First-principles data

| Formula | Case | Functional | Remark | Result |
|---|---|---|---|---|
| aqueous cleavage of the Si-C bond of SiH-CH2 at a corner of the cage Si4(CH2)6, whose other corners bear H (a cluster model of SiC) by acid hydrolysis with H3O⁺ | 3 further explicit waters, etchant at 1 mol/L, dissociative path | ωB97M-V/SMD//B3LYP-D4 | this method missed its lab check; no saddle was found, so a constrained structure stands in for it; probably too high, as the hydronium must stay beside the bond | ΔE(TS3) from separated reactants, Si–O formation with H transfer 111.0 kJ/mol |
| the aqueous cleavage of the Si-N bond of SiF2-NH in the ring SiF2NH(SiH2NH) (a cluster model of silicon nitride) by HF2⁻ | 3 further explicit waters, etchant at 1 mol/L, associative path | ωB97M-V/SMD//B3LYP-D4 | this method missed its lab check | electronic energy of the third transition state (Si–N bond breaking) with respect to the separated reactants -124.5 kJ/mol; electronic energy of the product complex relative to the isolated reactants -237.3 kJ/mol |
| Ga-P bond breaking by H₃PO₄(aq) in GaP modeled as a GaCl₂(H₂O)-PH₂ cluster | 3 further explicit waters, etchant at 1 mol/L, a path on which the metal first binds the new group | ωB97M-V/SMD//B3LYP-D4 | this method missed its lab check; includes the metal's uptake of water; the metal may hold too few waters | electronic energy of the third transition state (Ga–P bond breaking) with respect to the separated reactants -66.3 kJ/mol |
| F⁻-induced Si–N bond scission in Si(NH₂)₂(OH)-NH₂ (a cluster representing silicon nitride) in water | 3 further explicit waters, etchant at 1 mol/L, associative path | ωB97M-V/SMD//B3LYP-D4 | this method missed its lab check | E_elec(TS3, H transfer) − ΣE_elec(isolated reactants) -32.1 kJ/mol; electronic energy of the adduct formed as the fourth intermediate, taking the reactants at infinite separation as zero -43.3 kJ/mol; Eel(INT5, adduct) − Eel(separated reactants) -42.6 kJ/mol; ΔE_elec of TS4 (Si–N cleavage) vs. separated reactants -40.2 kJ/mol |
| the aqueous cleavage of the Si-N bond of SiF3-NHSiH3 (a cluster model of silicon nitride) by water | 6 further explicit waters, in pure water, associative path | ωB97M-V/SMD//B3LYP-D4 | this method missed its lab check; no saddle was found, so a constrained structure stands in for it | electronic energy of the third transition state (Si–N bond breaking) with respect to the separated reactants -50.4 kJ/mol |